crystal & case & theory & mean distance to the nearest neighbour [Å] & distance between the film's outermost nuclei [Å] & shortest distance between two atoms [Å] \\
\hline
metallic silver (Ag) & (001) surface, slab thickness = 12.2 Å & PBEsol & 2.846 & 10.05 & 2.838 \\